First-principles data

According to PBEsol ΔSCF on r2SCAN+rVV10 geometries, an N atom (in C8H24N4Ta; bonded to 2 C and Ta, and to Ga of the surface) of the adsorbed product of the step Ta(NMe2)5 → Ta(NMe2)4* + NMe2* on bare amorphous InGaZnO4 (coverage 0.86 per nm²) (remark: its lab check passed, but had no case like this; one small patch, and a learned potential made the glass; the product may have lower forms) has a core-level N 1s binding energy (from the vacuum level of the adsorbate-free surface, calibrated to one measured line) of 404.39 eV.

At the r2SCAN+rVV10 level, the reaction Si-O + H2O → Si-OH + H-O of one molecule with one Si-O bond in amorphous SiO2 (at one 1.63 Å bond picked for a low transition state, with the attacked Si bonded to 4 O, and the leaving O to 2 Si at an angle of 117° to the bond) (remark: not checked against measurements; a learned potential made the glass) shows an energy of the molecule beside the bond before it reacts (relative to the free gas and the empty glass) of -0.44 eV.